Calculated properties

compound	symmetry	case	method	remark	result
Ti5Ru(10-10) surface	P63/mmc	film thickness 14.1 Å	PET-OMat-S (machine-learned potential)	-	surface formation energy 1.6 J/m²
Nb3ReSe8	-	neutral selenium vacancy defect (site 2 of 4) in a sheet, 36-site supercell	PBEsol	doubtful: the result may have an error that comes from the set-up or the analysis	work function φ 5.3 eV
famatinite (Cu3SbS4)	-	phosphorus-for-antimony substitution, 1 out of 4	PBEsol	-	substitutional energy -0.2 eV
Mn2FePdCoNi	I4mm	-	SevenNet-l3i5 (machine-learned potential)	doubtful: it relaxed to a cell whose proportions differ from the given one's by over 8%	formation energy per atom 0.0 eV per atom